crystal; case; method; remark; result
amorphous HfO2 with 6.7 OH per nm²; reaction CF3C2H4SH → C3H4F3S* + H* (by S-H scission), 1.19 nm² cell; rev-vdW-DF2//r²SCAN+rVV10; "r2SCAN+rVV10 missed its lab check on barriers; one patch of a glass that a learned potential made"; "activation barrier (from the adsorbed state) 0.16 eV; transition-state energy (relative to the separated reactants) -0.75 eV"
Si0.5Ge0.5(100)-(2×1), with one H on each dimer atom; reaction Si-H* + Zr(NMe2)4 → Si-Zr(NMe2)3* + HNMe2 (ligand exchange on a hydrogen-ended surface), 1.22 nm² cell; r²SCAN+rVV10; "not checked against measurements; a lower path may exist; one random arrangement of the alloy"; "activation barrier (from the adsorbed state) 0.49 eV; transition-state energy (relative to the separated reactants) -0.20 eV; reverse barrier (from the adsorbed products) 0.42 eV; overall barrier (largest rise from any state to a later one, desorption included) 0.49 eV"
hydroxylated m-ZrO2(-111) surface (4.5 bridging OH/nm²); reaction O-H* + Mo(C6H6)2 → O-Mo(C6H6)(C6H6·H)*, 1.33 nm² cell; HSE06-D3(BJ)//r²SCAN+rVV10; "r2SCAN+rVV10 missed its lab check on barriers; a lower path may exist; from a constrained structure, not a true saddle"; activation barrier (from the adsorbed state) 2.91 eV
methyl-functionalized amorphous SiO2 (model of SiOCH) with 2.8 Si-CH3/nm² and 1.4 OH/nm²; "reaction Si(OH)(OtBu)3 → C12H27O4Si* + H* (by O-H scission, opening one of the surface's Si-O bonds; Si(OH)(OtBu)3 = tris(tert-butoxy)(hydroxy)silane), 1.45 nm² cell"; optB88-vdW//r²SCAN+rVV10; "r2SCAN+rVV10 missed its lab check on barriers; a lower path may exist; one patch of a glass that a learned potential made; the slab may have a lower form"; "activation barrier (from the adsorbed state) 1.52 eV; transition-state energy (relative to the separated reactants) 0.16 eV"
amorphous Al2O3 with 7.2 OH per 100 Å² of surface; "reaction [C5H7O2]* + Mo(NtBu)2(NMe2)2 → NMe2* + [C5H7O2]Mo(NtBu)2(NMe2)* (Mo(NtBu)2(NMe2)2 = bis(tert-butylimido)bis(dimethylamido)molybdenum) at a full inhibitor layer of acetylacetone (enol) (bound by Hacac + OH* → C5H7O2* + H2O; 3.6 per nm²), less one molecule per cell,, 1.11 nm² cell"; optB88-vdW//r²SCAN+rVV10; "not checked against measurements; a lower path may exist; crowded by its periodic images; one patch of a glass that a learned potential made; the slab has a lower form"; activation barrier (from the adsorbed state) 2.74 eV
β-Si3N4(0001) with OH and NH coverages of 6.0 and 6.0 nm⁻²; etch step (*N)2(*NH)SiF + HF(g) → (*N)2SiF2···*NH2 (HF adding across the Si-N back bond (to *NH)), 1.50 nm² cell; HSE06-D3(BJ)//r²SCAN+rVV10 with a ωB97M-V cluster correction; "r2SCAN+rVV10 missed its lab check on barriers; the surface is metastable, as it has a lower form"; "activation barrier (from the adsorbed state) 1.20 eV; transition-state energy (relative to the separated reactants) 0.82 eV; reverse barrier 0.44 eV"
pristine (100) surface of TiN; "reaction Ru(dmbd)(CO)3 → Ru(dmbd)(CO)2* + CO* (Ru(dmbd)(CO)3 = tricarbonyl(2,3-dimethylbutadiene)ruthenium) at a full inhibitor layer of 3-hexyne (bound by hexyne → C6H9* + ½ H2; 2.8 per nm²), 1.78 nm² cell"; r²SCAN+rVV10; "not checked against measurements; an unconfirmed saddle; its electronic state is in doubt"; activation barrier (from the adsorbed state) 2.14 eV
Si(100)-(2×1)-H with singly H-terminated dimer atoms; reaction Si-H* + MoCl5 → Si-MoCl4* + HCl (ligand exchange on a hydrogen-ended surface), 1.18 nm² cell; RPBE//r²SCAN+rVV10; not checked against measurements; "activation barrier (from the adsorbed state) 0.95 eV; transition-state energy (relative to the separated reactants) 1.50 eV; reverse barrier (from the adsorbed products) 0.62 eV; overall barrier (largest rise from any state to a later one, desorption included) 1.50 eV"
Ge(100)-(2×1), with one H on each dimer atom; etch step (*Ge)2(*GeH)GeH + HCl(g) → (*Ge)2GeHCl + *GeH2 (HCl breaking the Ge-Ge dimer bond), 1.28 nm² cell; r²SCAN+rVV10; "this method missed its lab check on barriers; a lower path may exist"; "activation barrier (from the adsorbed state) 1.36 eV; transition-state energy (relative to the separated reactants) 1.20 eV; reverse barrier 1.76 eV; overall barrier (largest rise from any state to a later one) 1.36 eV"
AlN(10-10) with NH2 on every surface Al and H on every surface N, one per atom; reaction N-H* + SiMe3(NMe2) → N-SiMe3* + HNMe2 (first ligand exchange), 0.93 nm² cell; rev-vdW-DF2//r²SCAN+rVV10; r2SCAN+rVV10 missed its lab check on barriers; "activation barrier (from the adsorbed state) 1.81 eV; transition-state energy (relative to the separated reactants) 1.31 eV; reverse barrier (from the adsorbed products) 1.81 eV; overall barrier (largest rise from any state to a later one, desorption included) 1.81 eV"
Mo(110) with 0.9 O per nm² on its terrace; etch step *MoO + *O → MoO2(g) (the Mo is an adatom, and takes O from the terrace), 1.12 nm² cell; RPBE//r²SCAN+rVV10; "not checked against measurements; a higher saddle may lie on the way; its electronic state is in doubt; other bonds change too"; "activation barrier 0.50 eV; reverse barrier (from the adsorbed products) 0.41 eV"